Computed values

Crystal  Space group  Method  Absorptive part ε2 of the interband dielectric function averaged from 800 to 2500 nm
tetragonal CaHfTaIr2  I-4m2, no. 119  r2SCAN meta-GGA  28